Computed values

[rev-vdW-DF2] the reaction Si2Cl6* → SiCl2SiCl3* + Cl* on Si-terminated TaSi2(10-12) precovered with 6.5 CH3O per nm², 1.53 nm² cell (remark: the surface itself rearranges; the barrier may be too low, as DFT didn't follow the whole path): length of the breaking Si-Cl bond in the transition state = 2.47 Å, imaginary frequency of the transition state (magnitude, rigid slab) = 117 1/cm, net Bader charge of the adsorbate at the transition state = -0.66 e, ZPE correction to E_a,fwd = -0.05 eV